Computed values

hexagonal AuCuSr$_2$As$_2$ (space group P$\bar{6}$m2) | r2SCAN | As 4p orbital occupancy per atom: 4.6 | band center ε_4p − E$_F$ of occupied As states: -3.37 eV
CaMoO3 (space group P-1) | r2SCAN+U | Mo 4d orbital occupancy per atom: 3.8 | normalized first moment of the occupied Mo 4d projected density of states about the VBM: -3.99 eV | O 2p orbital occupancy per atom: 5.1 | normalized first moment of the occupied O 2p projected density of states about the VBM: -3.97 eV
monoclinic FeGdRbO$_3$ (space group P2$_1$/m) | r2SCAN+U | Fe 3d orbital occupancy per atom: 6.2 | normalized first moment of the occupied Fe 3d projected density of states about the VBM: -4.04 eV | O 2p orbital occupancy per atom: 5.1 | normalized first moment of the occupied O 2p projected density of states about the VBM: -3.30 eV
triclinic Tc$_2$VSe$_4$ (space group P1) | r2SCAN | V 3d orbital occupancy per atom: 3.9 | band center ε_3d − E$_F$ of occupied V states: -2.24 eV | Tc 4d orbital occupancy per atom: 5.9 | band center ε_4d − E$_F$ of occupied Tc states: -2.98 eV | Se 4p orbital occupancy per atom: 4.4 | band center ε_4p − E$_F$ of occupied Se states: -3.45 eV
tetragonal Ba$_8$As$_5$S (space group I$\bar{4}$) | r2SCAN+rVV10 | Ba 5p orbital occupancy per atom: 6.0 | band center ε_5p − E$_F$ of occupied Ba states: -12.94 eV | As 4s orbital occupancy per atom: 1.8 | band center ε_4s − E$_F$ of occupied As states: -8.70 eV | As 4p orbital occupancy per atom: 4.9 | band center ε_4p − E$_F$ of occupied As states: -0.71 eV
orthorhombic C$_6$H$_6$CrN$_4$S$_2$ (space group P2$_1$2$_1$2$_1$) | r2SCAN+rVV10 | H 1s orbital occupancy per atom: 0.6 | normalized first moment of the occupied H 1s projected density of states about the VBM: -7.81 eV | S 3p orbital occupancy per atom: 4.3 | normalized first moment of the occupied S 3p projected density of states about the VBM: -3.63 eV
Na2Cr2PaS6 (space group C2/m) | r2SCAN | Cr 3d orbital occupancy per atom: 4.7 | band center ε_3d − E$_F$ of occupied Cr states: -3.11 eV | Pa 6d orbital occupancy per atom: 2.7 | Pa 5f orbital occupancy per atom: 1.7 | band center ε_5f − E$_F$ of occupied Pa states: -2.38 eV | S 3p orbital occupancy per atom: 4.7
ZrMn6GaGe5 (space group P-6m2) | r2SCAN | Ga 4p orbital occupancy per atom: 2.5 | band center ε_4p − E$_F$ of occupied Ga states: -3.17 eV | Ge 4s orbital occupancy per atom: 1.4 | band center ε_4s − E$_F$ of occupied Ge states: -8.87 eV | Ge 4p orbital occupancy per atom: 2.9 | band center ε_4p − E$_F$ of occupied Ge states: -3.58 eV
BiGaTi2S6 (space group P21/m) | r2SCAN | Ti 3d orbital occupancy per atom: 2.6 | band center ε_3d − E$_F$ of occupied Ti states: -2.83 eV | S 3p orbital occupancy per atom: 4.7 | band center ε_3p − E$_F$ of occupied S states: -3.81 eV
tetragonal Ni$_9$Hf$_2$Sc (space group P4/mmm) | r2SCAN | Sc 3d orbital occupancy per atom: 2.1 | band center ε_3d − E$_F$ of occupied Sc states: -2.46 eV | Hf 5d orbital occupancy per atom: 3.3 | band center ε_5d − E$_F$ of occupied Hf states: -3.13 eV | Ni 3d orbital occupancy per atom: 8.9 | band center ε_3d − E$_F$ of occupied Ni states: -1.84 eV
PbSnS2 (space group Pmc21) | r2SCAN+rVV10 | Pb 6s orbital occupancy per atom: 1.9 | normalized first moment of the occupied Pb 6s projected density of states about the VBM: -7.46 eV | Pb 6p orbital occupancy per atom: 1.6 | Sn 5s orbital occupancy per atom: 1.7 | normalized first moment of the occupied Sn 5s projected density of states about the VBM: -5.73 eV | Sn 5p orbital occupancy per atom: 1.8
Ba2Ag4ZnIn3 (space group P-4m2) | r2SCAN | Ba 5p orbital occupancy per atom: 6.0 | band center ε_5p − E$_F$ of occupied Ba states: -13.88 eV | Ag 4d orbital occupancy per atom: 9.8 | band center ε_4d − E$_F$ of occupied Ag states: -5.01 eV | Zn 3d orbital occupancy per atom: 10 | band center ε_3d − E$_F$ of occupied Zn states: -7.43 eV